Calculated properties

formula	symmetry	case	functional	remark	result	measured
Zr2PtCo	#11	-	DFT-r2SCAN	doubtful	density of states N(E) averaged over approximately E_F ± 0.2 eV 0.755 states/eV per atom	-
PbMnZnF6	#149	-	WC	-	atomic volume 14.9 A^3/atom	-
Al6N3P2As	#25	at 16 GPa	TPSS	-	calculated energy gap 0.00 eV	-
Hg2SO4	#13	uniaxial [010] strain of -1.6%	r²SCAN+D3(BJ)	-	maximum distance from S to its first-shell neighbors 1.507 angstrom	-
TiMoCo	#44	at the lattice parameters of WMoCo	DFT-r2SCAN	-	v_t (polycrystal) 2.645 km s⁻¹; Debye temperature Θ_D from the average sound velocity 367.8 K	-
TaP	I41md	-	PET-OMat-S (machine-learned potential)	-	C44 117.0 GPa; VRH Poisson's ratio 0.263; isotropic aggregate V_P 5.732 km s⁻¹; v_t (polycrystal) 3.249 km s⁻¹; Debye temperature Θ_D from the average sound velocity 427.4 K	-
COSe	R3m	-	MACE-MPA-0+D3(BJ) (machine-learned potential)	-	atomic volume 25.3 A^3/atom	-
ZnS	Pm-3m	-	DFT-PBEsol	-	density of states N(E) averaged over approximately E_F ± 0.2 eV 0.599 states/eV per atom; mean Fermi velocity ⟨v_F⟩ 6.223 10⁵ m/s	-
Ag7Pb	#225	-	N12-SX	-	calculated energy gap 0.00 eV	-
LaAg2BiS4	P2/m	-	DFT-r2SCAN	-	formation energy -0.93 eV atom⁻¹	-
MnCO3	#13	parallel spin alignment	SCAN+rVV10	-	maximum spin magnetic moment on a single atom 4.562 μ_B	MnCO3 (calcite, R-3c): ordered moment = 5 μB (for Mn)
SiO2	P6322	-	DFT-HSE06	-	calculated energy gap 7.30 eV	SiO2 (phase not stated): band gap = 9.0 eV (300 K)
Ti2RuC	#194	-	DFT-r2SCAN	-	formation energy -0.69 eV atom⁻¹	-
Ti2CoNiSi2	#160	-	DFT-r2SCAN	-	cell length a 3.854 angstrom; lattice parameter c 20.29 angstrom; mass per unit volume 5.145 g/cm^3; mean NN distance 2.347 angstrom	-
HfNb2AlC2	#194	-	DFT-r2SCAN	-	density of states N(E) averaged over approximately E_F ± 0.4 eV 0.283 states/eV per atom	-
Mg3InHf4Co6	#6	-	vdW-DF2	doubtful: the average over energy may be far from the value at the Fermi level itself, and can even change the other way	density of states N(E) averaged over approximately E_F ± 0.4 eV 0.863 states/eV per atom	-